DFT results

At the r2SCAN+rVV10 level, F2 adsorbed on Mo(110)-(2×1)-O with 0.5 ML O in threefold hollows (coverage 0.89 per nm², reacted: split into 2 × F (on Mo), 1 F-F bond opened) shows a non-local van der Waals contribution to the adsorption energy of -0.20 eV.
According to r2SCAN meta-GGA, substitutional hafnium on the titanium site in antiferrodistortive SrTiO3 (charge 0, atom: Sr with 12 O at 2.63 to 2.95 Å, 3.4 Å from the defect) has a ground-state Bader charge of Sr of 1.62 e and a Δq_Bader(Sr) relative to the pristine bulk of -0.01 e.
According to HSE06 on r2SCAN geometries, an O atom (of a hydroxyl; neighbours Zn at 2.13 Å (which has 4 O), In at 2.24 Å (5 O), In at 2.31 Å (5 O); H at 0.974 Å; 0.97 Å from the defect) at interstitial H (charge -1; as a hydroxyl; nearest metals Zn at 2.6 Å, In at 2.6 Å, In at 2.7 Å, Ga at 3.0 Å and Ga at 3.1 Å) in amorphous mixed oxide of indium, gallium and zinc in the atomic proportions 1:3:2 (remark: such values missed their lab check; a learned potential made the glass; metals trap two of the electrons, and in HSE06 such forms are almost never as stable as charge +1) has a ¹⁷O quadrupole coupling C_Q (eQV_zz/h) of -5.67 MHz and an asymmetry parameter of the nuclear quadrupole interaction of 0.18.
At the r2SCAN meta-GGA level, an O atom (bonded to 2 In, 1 Ga and 1 Zn; 3.70 Å from the defect) at interstitial H (charge -1; as H on metal; nearest metals Zn at 1.7 Å, Zn at 1.8 Å, In at 2.2 Å, Zn at 2.5 Å and In at 3.2 Å) in amorphous InGaZnO4 (remark: not checked against measurements; a learned potential made the glass; usually not the lowest form at this charge; without the cell's charged background, about 0.2 eV higher per unit of positive charge; with the core hole its sign may differ) shows an initial-state ΔBE(O 1s) vs. the O mean in the defect-free film of -0.03 eV and an initial-state O 1s core-level binding energy shift relative to the same atom in the defect-free structure of -0.23 eV.
At the rev-vdW-DF2//r2SCAN+rVV10 level, the reaction [C2H6N]* + Ru(dmbd)(CO)3 → [C2H6N]Ru(dmbd)(CO)2* + CO (Ru(dmbd)(CO)3 = tricarbonyl(2,3-dimethylbutadiene)ruthenium) at a full inhibitor layer of bis(dimethylamino)dimethylsilane (bound by SiMe2(NMe2)2 → SiC4H12N* + C2H6N*; 1.1 per nm²), less one molecule per cell, on pristine (100) surface of TiN (1.78 nm² cell) (remark: not checked against measurements) shows a reaction energy from the separated reactants to the adsorbed products of 0.87 eV and an overall energy change of reaction from isolated reactants to isolated products of 1.06 eV.
According to r2SCAN-D4//ωB97X-D3(BJ), the gas-phase dissociative ionization e⁻ + Me-amd → CH3NCNCH3 + CH3⁺ + 2 e⁻ (parent molecule: the neutral radical of the N,N'-dimethylacetamidinato ligand) (remark: not checked against measurements) has a thermochemical threshold Eth(0 K) of 11.21 eV.
At the CCSD(T)//ωB97X-D3(BJ) level, the gas-phase dissociation NMe2Pr → CH3NCH2CH2CH3 + CH3 (parent molecule: N,N-dimethylpropylamine) (remark: not checked against measurements) shows a bond dissociation energy (BDE) at 0 K of 3.27 eV.
At the transition-state theory on r2SCAN on r2SCAN+rVV10 geometries level, one HCl molecule in amorphous carbon-doped silicon oxide (SiCOH) with a methyl/Si molar ratio of two thirds (represented by Si27C18O45H54) (remark: not checked against measurements; the glass is a bond-switching model; uncertain by an order of magnitude or more; a real film may be far more permeable; in some cells one of the path's saddles is unconfirmed, so the barrier may be too low, or a lower path may be missing, or the top is approximate, as no saddle converged, or what the saddle joins is unconfirmed) shows a median log10 gas permeability over 5 cells (mol·m⁻¹·s⁻¹·Pa⁻¹, dilute limit, 200 °C) of -17.8 and a median log10 gas permeability over 5 cells (mol·m⁻¹·s⁻¹·Pa⁻¹, dilute limit, 400 °C) of -16.7.